{"compound": "BeMg3S4", "space_group": "I-42m", "method": "PET-OMAD-S (machine-learned potential)", "enthalpy of formation [eV atom⁻¹]": -1.31}
{"compound": "C16H28N2S2Zn", "space_group": "C2", "method": "rVV10", "calculated lowest direct bandgap [eV]": 2.146}
{"compound": "SrZrP2O8", "space_group": "P-3m1", "method": "HSE06", "calculated E_gap [eV]": 5.53}
{"compound": "Rh3Cu2 intermetallic", "space_group": "R-3m", "method": "LDA", "remark": "doubtful: it includes the strain energy of another functional's geometry", "enthalpy of formation [eV atom⁻¹]": 0.06}
{"compound": "Ti3CrC4", "space_group": "Cmmm", "method": "MACE-MPA-0 (machine-learned potential)", "remark": "without LO-TO splitting", "ω_max(Γ) [cm⁻¹]": 724}
{"compound": "vanadium sulfide VS2", "space_group": "Pa-3", "system": "↑↑↓↓ spin order", "method": "sX-LDA", "calculated lowest direct bandgap [eV]": 2.378, "largest on-site spin moment [Bohr magnetons]": 2.633, "energy with respect to the calculation started from parallel spins [meV per V atom]": 93.19}
{"compound": "Sn2H2Cl4", "space_group": "P21/c", "method": "r2SCAN+rVV10", "a-axis length [angstrom]": 7.532, "length of lattice vector b [angstrom]": 6.195, "c-axis lattice parameter [angstrom]": 8.804, "crystallographic density D_x [g/cm3]": 3.220, "avg. NN distance r_NN [angstrom]": 2.022, "conventional unit cell angle β [degrees]": 106.8}
{"compound": "LaRhZn intermetallic", "space_group": "P-62m", "method": "optB88-vdW", "calculated E_gap [eV]": 0.00}